{"formula": "monoclinic TlCu3O2", "sg": "P2, monoclinic", "xc": "r²SCAN", "minimum distance from Tl to its nearest neighbors [Å]": 2.639, "longest Tl bond length in the first coordination shell [Å]": 2.749}